DFT results

Calculations on BeZn2Te3 (P3m1) with HSEsol yield a softest optical mode frequency at q = 0 (negative if unstable) of 41.62 cm⁻¹.

With r2SCAN, we obtain for TlK$_2$InCl$_4$ (P2/m) a softest optical mode frequency at q = 0 (negative if unstable) of 26.24 cm⁻¹.

With PBEsol, we obtain for RbLaSnBr$_6$ (P312) a softest optical mode frequency at q = 0 (negative if unstable) of 13.77 cm⁻¹, a direction-averaged optical dielectric constant of 3.434, a static refractive index n(0) averaged over directions of 1.853 and a Δn (n$_e$ − n$_o$) of -0.186.

With PET-MAD-S 1.6 (machine-learned potential), we obtain for Zr$_2$Te$_3$SeCl$_4$ (Cm) ([100]–[010] shear strain: +1.5%) a softest optical mode frequency at q = 0 (negative if unstable) of 43.80 cm⁻¹.

Calculations on CuAgZnGeS$_4$ (I$\bar{4}$) ([110]–[001] shear strain: +1.12%) with PBEsol yield a softest optical mode frequency at q = 0 (negative if unstable) of 57.67 cm⁻¹.

With PBEsol, we obtain for Cd$_3$Y$_6$Al$_2$In (Immm) a softest optical mode frequency at q = 0 (negative if unstable) of 34.60 cm⁻¹.

Calculations on Ca$_2$BaTe$_3$ (P$\bar{3}$m1) with r2SCAN yield a softest optical mode frequency at q = 0 (negative if unstable) of 62.28 cm⁻¹, a directionally averaged lattice thermal conductivity κ$_L$ at 300 K of 3.712 W m-1 K-1, an in-plane (⊥ c) lattice thermal conductivity at 300 K of 3.630 W m-1 K-1, a lattice thermal conductivity parallel to c (300 K) of 3.875 W m-1 K-1 and a direction-averaged lattice contribution to the thermal conductivity at 300 K with every element isotopically pure of 3.808 W m-1 K-1.

With HSE06, we obtain for YRhCuSi$_2$ (I$\bar{4}$m2) a softest optical mode frequency at q = 0 (negative if unstable) of 137.3 cm⁻¹.

Calculations on In$_6$P$_2$As$_3$Sb (P3m1) with PET-MAD-S 1.6 (machine-learned potential) (remark: metallic, and in good metals electrons carry most of the heat; the lattice part leaves out scattering by electrons, so may be too high) yield a softest optical mode frequency at q = 0 (negative if unstable) of 27.36 cm⁻¹, a directionally averaged lattice thermal conductivity κ$_L$ at 300 K of 11.42 W m-1 K-1, an in-plane (⊥ c) lattice thermal conductivity at 300 K of 12.66 W m-1 K-1, a lattice thermal conductivity parallel to c (300 K) of 8.935 W m-1 K-1 and a direction-averaged lattice contribution to the thermal conductivity at 300 K with every element isotopically pure of 11.45 W m-1 K-1.

Calculations on Zn$_2$InGa$_3$O$_8$ (R$\bar{3}$m) with r2SCAN yield a softest optical mode frequency at q = 0 (negative if unstable) of 105.7 cm⁻¹, a direction-averaged optical dielectric constant of 3.966 and a static refractive index n(0) averaged over directions of 1.992.

Calculations on Ta$_3$AlC$_2$ (P6$_3$/mmc) (pressurized to 16 GPa) with PBEsol yield a softest optical mode frequency at q = 0 (negative if unstable) of 55.60 cm⁻¹.

With MACE-MPA-0+D3(BJ) (machine-learned potential), we obtain for carbon dioxide (CO$_2$) (R$\bar{3}$m) (pressurized to 6 GPa) a softest optical mode frequency at q = 0 (negative if unstable) of 205.2 cm⁻¹.

Calculations on alpha-silver aluminate (ε$_{biax}$ = +2.4% in the (10$\bar{1}$0) plane) with LDA yield a softest optical mode frequency at q = 0 (negative if unstable) of 106.7 cm⁻¹, a direction-averaged optical dielectric constant of 6.034 and a static refractive index n(0) averaged over directions of 2.456.

With SevenNet-0 (machine-learned potential), we obtain for Pt5Au (P4/mmm) (+2.4% biaxial strain in the (001) plane, other dimensions held) a softest optical mode frequency at q = 0 (negative if unstable) of 30.75 cm⁻¹.

Calculations on CdHgS2 (C2) (+2.4% biaxial strain in the (010) plane) with PBEsol yield a softest optical mode frequency at q = 0 (negative if unstable) of 29.73 cm⁻¹.

Calculations on Na$_2$MgSnSe$_4$ (I$\bar{4}$) with r2SCAN yield a softest optical mode frequency at q = 0 (negative if unstable) of 55.88 cm⁻¹, a direction-averaged optical dielectric constant of 4.453, a static refractive index n(0) averaged over directions of 2.110 and a Δn (n$_e$ − n$_o$) of 0.022.

Calculations on BTeF (R3m) with r2SCAN+D3(BJ) yield a softest optical mode frequency at q = 0 (negative if unstable) of 188.0 cm⁻¹.

Calculations on ScZrNi$_2$ (Fm$\bar{3}$m) with SevenNet-l3i5 (machine-learned potential) yield a softest optical mode frequency at q = 0 (negative if unstable) of 19.45 cm⁻¹.

With r2SCAN, we obtain for NiAs-type magnesium selenide (ε$_{biax}$ = -1.5% in the (0001) plane) a softest optical mode frequency at q = 0 (negative if unstable) of 129.1 cm⁻¹, a directionally averaged lattice thermal conductivity κ$_L$ at 300 K of 6.162 W m-1 K-1, an in-plane (⊥ c) lattice thermal conductivity at 300 K of 5.443 W m-1 K-1, a lattice thermal conductivity parallel to c (300 K) of 7.599 W m-1 K-1 and a direction-averaged lattice contribution to the thermal conductivity at 300 K with every element isotopically pure of 6.416 W m-1 K-1.

Calculations on Ag$_2$CdPbS$_2$Se$_2$ (Fmm2) ([100]–[010] shear strain: +2.4%) with MACE-MPA-0 (machine-learned potential) yield a softest optical mode frequency at q = 0 (negative if unstable) of 32.62 cm⁻¹.

With PBEsol+D3, we obtain for CsHgF (P4/nmm) a softest optical mode frequency at q = 0 (negative if unstable) of 31.09 cm⁻¹.

With LDA, we obtain for 3R-molybdenum diselenide a softest optical mode frequency at q = 0 (negative if unstable) of 171.8 cm⁻¹.

Calculations on A15 V3Si (Pm-3n) with rev-vdW-DF2 yield a softest optical mode frequency at q = 0 (negative if unstable) of 87.36 cm⁻¹.

Calculations on cadmium silicon phosphide chalcopyrite (+0.5% uniaxial strain parallel to [100]) with N12 yield a softest optical mode frequency at q = 0 (negative if unstable) of 70.92 cm⁻¹.

Calculations on SrCaO$_2$ (I4$_1$/amd) with r2SCAN+D3(BJ)-ATM yield a softest optical mode frequency at q = 0 (negative if unstable) of 142.6 cm⁻¹, a direction-averaged optical dielectric constant of 3.530, a static refractive index n(0) averaged over directions of 1.879 and a Δn (n$_e$ − n$_o$) of 0.001.

Calculations on CdZn$_2$HgSeTe$_3$ (Cm) (ε$_{biax}$ = -1% in the (001) plane) with PET-OMAD-S+D3(BJ) (machine-learned potential) yield a softest optical mode frequency at q = 0 (negative if unstable) of 17.47 cm⁻¹.

Calculations on LaYHgZn (F-43m) with PBEsol+SOC yield a softest optical mode frequency at q = 0 (negative if unstable) of 70.90 cm⁻¹.

With PBEsol, we obtain for m-lanthanum niobate (-0.8% uniaxial strain parallel to [001]) a softest optical mode frequency at q = 0 (negative if unstable) of 111.0 cm⁻¹, a direction-averaged optical dielectric constant of 4.941 and a static refractive index n(0) averaged over directions of 2.223. In experiments on unstrained LaNbO4 (C2/c), the refractive index is 2.2 (at 589 nm, greatest principal value).

Calculations on La$_3$Y$_3$Zn$_3$AlIn$_2$ (Imm2) with MACE-MPA-0 (machine-learned potential) yield a softest optical mode frequency at q = 0 (negative if unstable) of 33.39 cm⁻¹.

With r2SCAN, we obtain for Ba$_2$CdCaSe$_4$ (P2/m) a softest optical mode frequency at q = 0 (negative if unstable) of 36.63 cm⁻¹, a direction-averaged optical dielectric constant of 5.876 and a static refractive index n(0) averaged over directions of 2.424.

Calculations on Pb3SnTe4 (R-3m) with GFN1-xTB (tight binding) yield a softest optical mode frequency at q = 0 (negative if unstable) of 50.05 cm⁻¹.

Calculations on LiO$_8$ (Cm) (pressurized to 6 GPa) with PBEsol yield a softest optical mode frequency at q = 0 (negative if unstable) of -34.24 cm⁻¹.